SrScSi$_{4}$ [I-4m2] was studied in r²SCAN, where its formation energy equals -0.35 eV per atom.
Heusler Co$_{2}$MnSb [Fm-3m] was studied in PW91 (remark: doubtful: it includes the strain energy of another functional's geometry), where its formation energy equals -0.06 eV per atom.
Within r²SCAN, PdAuSn4Bi4 [P2221] (2 + 2 superlattice) is found to have a formation energy of -0.01 eV per atom.
Within optB88-vdW, a nanosheet of BiSbSTe$_{2}$ (remark: doubtful: it includes the strain energy of another functional's geometry) is found to have a formation energy of -0.18 eV per atom.
A sheet of MgCl2 was studied in r2SCAN+D4 (remark: doubtful: it includes the strain energy of another functional's geometry), where its formation energy equals -2.18 eV per atom.
PdPtGeSi [Pm] (1 + 1 superlattice) was studied in GGA-PBE, where its formation energy equals -0.53 eV per atom.
Within vdW-DF2, CoPtPdNi [Pmmm] (remark: doubtful: it includes the strain energy of another functional's geometry) is found to have a formation energy of 0.16 eV per atom.
Within DFT-LDA, Zr$_{3}$Hg [Pm-3n] is found to have a formation energy of -0.31 eV per atom.
Within MACE-MPA-0+D3(BJ) (machine-learned potential), ordered Mg$_{0.5}$Cd$_{0.25}$Zn$_{0.25}$S [C2/m] is found to have a formation energy of -1.08 eV per atom.
Within r2SCAN+rVV10, WMoCSi [P3m1] (remark: doubtful: it includes the strain energy of another functional's geometry) is found to have a formation energy of -0.05 eV per atom.
Within GGA-PBE, ordered SnS$_{1.5}$Te$_{0.5}$ [C2] is found to have a formation energy of -0.24 eV per atom.
AlVSe4 [P2/m] was studied in PBE+D3(BJ), where its formation energy equals -0.60 eV per atom.
Within DFT-LDA, Al$_{2}$AsPS$_{4}$Se$_{4}$ [P-4] (2 + 2 superlattice) (remark: doubtful: it includes the strain energy of another functional's geometry) is found to have a formation energy of -0.45 eV per atom.
Within GGA-PBE, HCaOCl [P63mc] is found to have a formation energy of -2.15 eV per atom.
ordered Ge$_{0.5}$Si$_{0.5}$O$_{2}$ [Pmn2$_{1}$] was studied in GGA-PBE (remark: doubtful: it includes the strain energy of another functional's geometry), where its formation energy equals -2.03 eV per atom.
ordered Hf$_{0.5}$Ti$_{0.5}$SeTe [P3m1] was studied in DFT-LDA (remark: doubtful: it includes the strain energy of another functional's geometry), where its formation energy equals -0.98 eV per atom.
Within GGA-PBEsol, IrPtNi$_{2}$GeSi$_{3}$ [Pm] (2 + 2 superlattice) is found to have a formation energy of -0.61 eV per atom.
Within DFT-LDA, ordered Mo$_{0.5}$W$_{0.5}$SiC$_{2}$ [P3m1] (1 + 1 superlattice) is found to have a formation energy of 0.29 eV per atom.
Within PET-MAD-S 1.6 (machine-learned potential), α-ThSi2-type lanthanum digermanide is found to have a formation energy of -0.72 eV per atom.
A nanosheet of ZrSeTe was studied in GGA-PBEsol (remark: doubtful: it includes the strain energy of another functional's geometry), where its formation energy equals -1.08 eV per atom.
ordered Hg$_{0.5}$Zn$_{0.5}$S$_{0.5}$Se$_{0.5}$ [P3m1] was studied in DFT-LDA (remark: doubtful: it includes the strain energy of another functional's geometry), where its formation energy equals -0.47 eV per atom.
Within MACE-MPA-0 (machine-learned potential), NiRuGeSi [P1] (4 + 4 superlattice) is found to have a formation energy of -0.40 eV per atom.
BaSrCuO$_{2}$Br [R3m] (1 + 1 superlattice) was studied in PBE+D3(BJ) (remark: doubtful: it includes the strain energy of another functional's geometry), where its formation energy equals -2.10 eV per atom.
Within PET-MAD-S 1.6+D3(BJ) (machine-learned potential), cubic perovskite MgRbF$_{3}$ is found to have a formation energy of -3.61 eV per atom.